First-principles data

The (010) surface of Pt3Se4Te2 (C2/m) (7.7 Å film) was studied in GGA-PBEsol, where its specific surface energy equals 1.02 J/m^2.
Within EAM (force field), the (001) surface of NiFe (Pmma) (4.3 Å film) (remark: doubtful) is found to have a specific surface energy of 1.65 J/m^2.